With r2SCAN, we obtain for hexagonal lithium manganese nitride Li2MnN (P6/mmm) a net magnetic moment of 0.0 μB per atom.
Calculations on monoclinic palladium zirconium sulfide PdZr2S4 (C2/m) with r2SCAN yield a formation energy of -1.5 eV per atom.
With r2SCAN+rVV10, we obtain for the (10-1) surface of La3SnSb4S12 (P1) a surface energy of 0.3 J/m².
With r2SCAN, we obtain for Zr4Al3C5Bi2 (R3m) a formation energy of -0.6 eV per atom.